compound  space group  case  theory  lowest two-atom swap energy from a machine-learned potential (MLIP-relaxed cells, no DFT relaxation) [eV]  lowest alternative site-ordering energy with the crystal as zero, by MLIP on cells optimised with the MLIP and not DFT (smallest cells, or any cell when clearly below zero) [meV/atom]
LuScRuPt  F-43m  pair: Pt Ru  a learned potential  0.03  -16
Pt2CdZn  P4/mmm  pair: Cd Zn  a learned potential  0.61  6
Zn2Sn2SbP3  Pmm2  pair: P Sb  a learned potential  -0.17  -12
SrPdP  P63/mmc  pair: P Pd  a learned potential  1.34  2
BaIn2Al2  I4/mmm  pair: Al In  a learned potential  0.02  13